Simulation summary

We ran HSE06 on the (001) surface of NiSe (P42/mnm) (10.7 Å film) and found that its WF is 5.09 eV.
We ran LDA on the orthorhombic TaW3(100) surface (Immm, No. 71) (9.5 Å film) and found that its WF is 3.80 eV.
We ran vdW-DF-cx on the (11-20) surface of Hf3ZrC2N2 (R3m) (6.5 Å film) and found that its WF is 3.06 eV.
When the cubic RhGaSb(110) surface (F-43m, No. 216) (6.5 Å film) is calculated with PBEsol, the WF is 4.60 eV.
When a thin film exposing the (001) face of Hf2Ta3 (about 9 Å thick ({433} on the underlying cubic axes), with Ti for the outermost Hf) is calculated with PBEsol, the WF is 3.64 eV.
When the (110) surface of Zr4NbPd3 (P4/mmm) (12.0 Å film) is calculated with HSE06, the WF is 3.91 eV.
We ran BEEF-vdW on the tetragonal Nb4VGa3(101) surface (I4/mcm, No. 140) (11.1 Å film) and found that its WF is 4.15 eV.
We ran PBEsol on the hexagonal LaIrZn(11-20) surface (P-6m2, No. 187) (4.3 Å film) and found that its WF is 2.99 eV.
We ran PBEsol on the tetragonal Y2Pt2Sn(100) surface (P4/mbm, No. 127) (7.6 Å film) and found that its WF is 3.44 eV.
We ran PBEsol on the hexagonal La2RuIr3(10-10) surface (P6_3/mmc, No. 194) (4.7 Å film) and found that its WF is 2.75 eV.
We ran PBEsol on the (001) surface of Mg2Y (I41/amd) (6.9 Å film) and found that its WF is 2.93 eV.
When the orthorhombic Hf3GaN(110) surface (Cmcm, No. 63) (12.7 Å film) is calculated with r2SCAN, the WF is 3.53 eV.
When the orthorhombic Ti6CrGa5(001) surface (Immm, No. 71) (6.0 Å film) is calculated with r2SCAN (remark: doubtful), the WF is 4.14 eV.
When the orthorhombic MoIr2(100) surface (Pnma, No. 62) (4.8 Å film) is calculated with HSEsol, the WF is 5.10 eV.
When the cubic AuInSn(110) surface (F-43m, No. 216) (7.0 Å film) is calculated with HSEsol+SOC, the WF is 4.41 eV.
We ran r2SCAN+SOC on the (100) surface of MoPd7 (I4/mmm) (7.8 Å film) and found that its WF is 4.87 eV.
We ran HSE06 on the rhombohedral Ti3Mo2(0001) surface (R-3m, No. 166) (4.6 Å film) and found that its WF is 3.60 eV.
We ran LDA on the orthorhombic Y6Rh5Cu(010) surface (Cmmm, No. 65) (14.3 Å film) and found that its WF is 3.10 eV.
When the tetragonal MnCo4(100) surface (I4/m, No. 87) (8.2 Å film) is calculated with PBEsol, the WF is 4.56 eV.
We ran PBEsol on the monoclinic Zr3Ta2C5(100) surface (C2/m, No. 12) (9.3 Å film) and found that its WF is 4.58 eV.
We ran r2SCAN on the monoclinic Sc3Ag2Ga4(110) surface (C2/m, No. 12) (11.8 Å film) and found that its WF is 3.68 eV.
We ran HSE06 on the cubic Y2CoZn(110) surface (Fm-3m, No. 225) (9.6 Å film) and found that its WF is 3.24 eV.
We ran HSE06 on the (001) surface of Hf2Mo2C3 (C2/m) (5.2 Å film) and found that its WF is 4.17 eV.
When the monoclinic SrN(001) surface (C2/m, No. 12) (6.6 Å film) is calculated with r2SCAN, the WF is 1.79 eV.
We ran r2SCAN on the (100) surface of YPt2GaGe (P4/nmm) (4.1 Å film) and found that its WF is 3.79 eV.
When a (100) film of LaAuGaAl2 (about 9 Å thick ({100} on the underlying tetragonal axes), with Zn for the outermost Al) is calculated with BEEF-vdW, the WF is 3.93 eV.
When the tetragonal FeAlGe(001) surface (P4/nmm, No. 129) (5.5 Å film) is calculated with HISS, the WF is 4.03 eV.
We ran HSE06 on the orthorhombic NbW(110) surface (Amm2, No. 38) (7.8 Å film) and found that its WF is 3.91 eV.
We ran optB86b-vdW on the rhombohedral Ag6InAl(11-20) surface (R-3, No. 148) (11.5 Å film) and found that its WF is 4.33 eV.
When the monoclinic Ta2NiGe(010) surface (P2_1/m, No. 11) (7.2 Å film) is calculated with r2SCAN+rVV10, the WF is 4.44 eV.
We ran MS-PBEl on the Heusler ZrPd2In(110) surface (4.6 Å film) and found that its WF is 4.00 eV.
We ran r2SCAN+SOC on the tetragonal Sc2ZrPd(110) surface (P4/mmm, No. 123) (7.0 Å film) and found that its WF is 3.43 eV.